Sr2ZnPN (space group No. 11) by HSE06 + SOC -> undoped Seebeck coefficient at 900 K 416 μV K⁻¹
SeS (space group C2) by r²SCAN + SOC -> Seebeck coefficient S of the undoped material in its most conductive direction at 900 K -641 μV K⁻¹, undoped Seebeck coefficient along the second-best conducting direction at 900 K 291 μV K⁻¹, Seebeck coefficient S of the undoped material at 900 K along the principal axis of lowest conductivity -487 μV K⁻¹